DFT results

cubic BaF2(111) on rhombohedral KBrO3(11-20) by r2SCAN+rVV10 -> work of separation per unit area 0.431 J m-2, shortest interatomic distance across the interface 2.64 Å, interfacial dipole -0.262 eV
LiF(110)/Hf(0001) interface by r2SCAN+rVV10 with HSE06 band edges -> n-type Schottky barrier 4.49 eV
P42/mnm MgF2(110) on F-43m ZnTe(110) by r2SCAN+rVV10 -> work of separation per unit area 0.213 J m-2, shortest interatomic distance across the interface 2.28 Å, interfacial dipole -0.243 eV
La5P4Br (I4/m, no. 87) by r2SCAN+rVV10 (remark: the crystal is unstable) -> energy liberated by reaction with solid Al 0.72 eV per Al atom
film of orthorhombic Ca3AsN(100) on cubic Ca3PN(110) by r2SCAN+rVV10 with HSE06 band edges -> valence band offset ΔE_v (positive if lower in Ca3PN) 0.00498 eV, conduction band offset ΔE_c (positive if lower in Ca3PN) 0.0173 eV
film of tetragonal PbF4(001) on cubic SnF3(100) by r2SCAN+rVV10 with HSE06 band edges -> valence band offset ΔE_v (positive if lower in SnF3) -2.84 eV, conduction band offset ΔE_c (positive if lower in SnF3) -3.05 eV
tetragonal ZrO2(100) on tetragonal CuGaS2(110) by r2SCAN+rVV10 -> work of separation per unit area 1.50 J m-2, shortest interatomic distance across the interface 1.87 Å, interfacial dipole -2.01 eV
tetragonal WSi2(110) on cubic SiGe(110) by r2SCAN+rVV10 (remark: this method failed a lab check: work of separation) -> work of separation per unit area 2.47 J m-2
P4/nmm HfSiS(001) on Fm-3m BaS(100) by r2SCAN+rVV10 with HSE06 band edges (remark: this method failed a lab check: a barrier's change between two metals on one substrate) -> n-type Schottky barrier 2.32 eV, p-type Schottky barrier 0.744 eV
trigonal Ta2N(10-10) on cubic In2O3(100) by r2SCAN+rVV10 -> shortest interatomic distance across the interface 1.96 Å
heptachromium tricarbide (P63mc, no. 186) by r²SCAN -> elastic shear modulus 112 GPa, Young's modulus E 287 GPa; vs expt.: Cr7C3 (phase not stated): Young's modulus = 360 GPa (298 K)
tetragonal Mo2B(101) on tetragonal Ti2N(110) by r2SCAN+rVV10 -> work of separation per unit area 4.53 J m-2, shortest interatomic distance across the interface 2.26 Å, ΔΦ (Mo2B relative to Ti2N) 0.702 eV
cubic YP(100) on hexagonal InN(10-10) by r2SCAN+rVV10 (remark: this method failed a lab check: work of separation) -> work of separation per unit area 1.25 J m-2
cubic LaNi2(100) on cubic PaN(100) by r2SCAN+rVV10 -> work of separation per unit area 2.63 J m-2, shortest interatomic distance across the interface 2.01 Å, ΔΦ (LaNi2 relative to PaN) 0.591 eV
Immm CsO(010) on Pnnm Bi2O2S(110) by r2SCAN+rVV10 -> work of separation per unit area 0.507 J m-2, shortest interatomic distance across the interface 2.29 Å, interfacial dipole -1.13 eV
P4/nmm BaHBr(001) on I4/mmm Ca4As2O(001) by r2SCAN+rVV10 -> work of separation per unit area 0.692 J m-2, shortest interatomic distance across the interface 2.80 Å, interfacial dipole 0.571 eV
P63/mmc Co(0001) on P63/mmc Lu(10-10) by r2SCAN+rVV10 -> work of separation per unit area 3.59 J m-2, shortest interatomic distance across the interface 2.53 Å, ΔΦ (Co relative to Lu) 1.43 eV
interface of GaAs1−xSbx (x = 0.9375) with InxAl1−xAs (x = 0.0625) on a (110) In0.47Al0.53As substrate by HSE06 + SOC -> conduction band offset ΔE_c (positive if lower in GaAs0.0625Sb0.9375) 0.121 eV, valence band offset ΔE_v (positive if lower in In0.0625Al0.9375As) 1.33 eV, theoretical energy gap of GaAs0.0625Sb0.9375 0.382 eV, theoretical energy gap of In0.0625Al0.9375As 1.83 eV
Ca4Ge3Si (Pmm2, no. 25) by r²SCAN -> atomic volume 24.4 Å³/atom
Pd on Si(111) by r²SCAN -> interfacial energy σ -4.49 J m-2
cubic Rh(110)/cubic Ca3BiN(110) stack by r2SCAN+rVV10 with HSE06 band edges (remark: this method failed a lab check: a barrier's change between two metals on one substrate) -> n-type Schottky barrier 0.709 eV
ErSi deposited on GaP(110) by r²SCAN -> interfacial energy σ -0.892 J m-2
polar orthorhombic hafnia-structured ZrO2(210)/TiAl(101) interface by r2SCAN+rVV10 -> interlayer distance at the interface 1.90 Å
hexagonal WC(10-10) on cubic MgO(100) by r2SCAN+rVV10 (remark: this method failed a lab check: work of separation) -> work of separation per unit area 1.21 J m-2
film of orthorhombic CaTiO3(010) on tetragonal BaSrTi2O6(110) [perovskite (100)] by r2SCAN+rVV10 with HSE06 band edges -> valence band offset ΔE_v (positive if lower in BaSrTi2O6) -0.382 eV, conduction band offset ΔE_c (positive if lower in BaSrTi2O6) 0.239 eV
monoclinic ScNbO4(11-1) on monoclinic ZrO2(11-1) by r2SCAN+rVV10 -> work of separation per unit area 1.97 J m-2, shortest interatomic distance across the interface 2.02 Å, interfacial dipole 0.397 eV
cubic KZnF3(110) on cubic CdS(110) by r2SCAN+rVV10 -> work of separation per unit area 0.871 J m-2, shortest interatomic distance across the interface 2.44 Å, interfacial dipole -0.123 eV
1L-PtSe2/1L-Bi2Te2S by HSE06 with r2SCAN's spin-orbit shift -> theoretical energy gap of PtSe2 1.74 eV
cubic LiBr(100) on orthorhombic CdP2(100) by r2SCAN+rVV10 -> work of separation per unit area 0.360 J m-2, shortest interatomic distance across the interface 2.67 Å, interfacial dipole -0.0264 eV
interface of AlN with AlxGa1−xN (x = 0.75) on a (0001) AlN substrate by HSE06 + SOC -> conduction band offset ΔE_c (positive if lower in AlN) -0.467 eV, theoretical energy gap of AlN 5.64 eV, theoretical energy gap of Al0.75Ga0.25N 5.04 eV
Ir3Ta in contact with ZrO2 by r2SCAN with HSE06 band edges (remark: a learned potential made the glass; doubtful) -> p-type Schottky barrier 3.40 eV
cubic Cu(111) on orthorhombic YSi(010) by r2SCAN+rVV10 -> work of separation per unit area 2.36 J m-2, shortest interatomic distance across the interface 2.50 Å, ΔΦ (Cu relative to YSi) 2.54 eV